Within transition-state theory on r²SCAN+rVV10, the reaction Ru(EtCp)2 → C14H17Ru* + H* (by C-H scission, and then H2O leaves to the gas; Ru(EtCp)2 = bis(ethylcyclopentadienyl)ruthenium) at a full inhibitor layer of aniline (bound by aniline + OH* → C6H6N* + H2O; 4.2 per nm²), less one molecule per cell, on native copper oxide modeled as Cu2O(100) with 5.6 bridging OH nm⁻² (cell footprint 1.43 nm², gas pressure set to 10 Pa) (remark: not checked against measurements; with estimated vibrations) is found to have an Arrhenius desorption energy E_des of the gaseous product, T = 250 °C of 0.93 eV, a lg(A/s⁻¹), desorption of the gaseous product, T = 250 °C of 16.5 and a base-10 logarithm of the product desorption rate constant in s⁻¹ at 250 °C of 7.5.
Within harmonic transition-state theory on RPBE//rev-vdW-DF2, the reaction TiCl4* + SiH3* → TiCl3* + SiH3Cl* on the Si-terminated C54-TiSi2(111) surface (remark: a pose with a barely broken bond is lower; further bonds break past the saddle) is found to have a log10 of the reverse rate constant in s⁻¹ at 300 °C, per site at unit coverages of 5.0.
Within rev-vdW-DF2, substitutional N on one Al site 2.9 Å below the Al-terminated NiAl(100) surface (N does not stay on-site when relaxed) (remark: this method missed its lab check on pure metals; the clean slab may be magnetic; run without spin, though it may be magnetic; a host atom moved far off its site; metastable, as a structure with a displaced host atom lies lower) is found to have a N-on-Al defect formation energy E_f (chemical potentials: gas-phase NH3 − 3/2 H2 for N, elemental solid for Al) of 2.88 eV.
a freestanding (001)-oriented monoclinic HfO2 (P21/c) thin film with a thickness of 6 cation layers (2×1 cell, bare, doped with 2 Y for Hf and 1 O vacancy per 53 Å² cell, dopants in the second cation layer) was studied in r²SCAN+rVV10 (remark: not checked against measurements; includes a move of the O vacancy to the surface), where its E_sol (from bixbyite Y2O3, releasing m-HfO2) equals 0.383 eV per Y and its vacuum-level step change ΔΔE_vac (doped minus undoped, dopant side minus opposite side) equals -1.12 eV.
Within ωB97M-V/SMD//B3LYP-D4, the aqueous cleavage of the Si-H bond of Si(SiH3)(NH2)(OH)-H (a cluster model of silicon with nitrogen) by F⁻ (3 further explicit waters, etchant at 1 mol/L, an alternative to the lowest path found, associative path) (remark: this method missed its lab check) is found to have an activation free energy at 25 °C (largest rise from the reactants or any earlier minimum) of 86.5 kJ mol⁻¹.
polar orthorhombic (Pca21) Hf0.5Zr0.5O2 with Ca on 3.12% of the cation sites and compensating vacancies on 1.56% of the O sites (biaxially strained (+3%) (001) film, single Zr16Hf15CaO63 SQS, coherent polarization reversal, O-crossing path through Pbcm (cation planes traversed)) was studied in DFT (LDA) (remark: the same calculation in r2SCAN+rVV10 missed its lab check; real films switch at far lower fields), where its forward-switching intrinsic E_c, from the steepest gradient of the energy–polarization path equals 15.3 MV/cm and its intrinsic coercive field for backward switching, from the steepest slope of the energy path equals 15.3 MV/cm.
Within r²SCAN+rVV10, the ligand transfer F* + AlCl(CH3)2 → Cl* + AlF(CH3)2, which hands Cl to a top Zr atom (originally bonded to 5 F and 3 O) on fluorinated m-ZrO2(-111) with 18.0 F/nm² (1.33 nm² slab cell) (remark: not checked against measurements; the starting site has a lower form; the surface is metastable, as it has a lower form) is found to have a reactant adsorption energy before reaction (negative means binding) of -1.45 eV, an E(adsorbed products) − E(separated reactants) of -1.42 eV and a net reaction energy including product desorption, relative to the separated reactants, for the lowest-energy surface form found of 0.19 eV.
Within hybrid DFT (HSE06), F occupying the oxygen site in amorphous 2:3:1 In-Ga-Zn oxide (O site originally coordinated by two Ga at 1.84 and 1.85 Å and one In at 2.16 Å) (remark: a learned potential made the glass; not checked against measurements; one site in one model; the ion has left its site, so it's more like an interstitial near a neutral vacancy) is found to have a (+/−) CTL below the CBM of -0.57 eV.